First-principles data

At the HSE06@PBE level, the (001) surface of Ga2Al2GeO8 (space group C2/m) (22.9 Å film) shows an ionisation energy of 8.03 eV.
At the PBEsol level, the (100) surface of ZnO (space group P42/mnm) (8.3 Å film) shows a surface energy per unit area of 0.67 J/m2.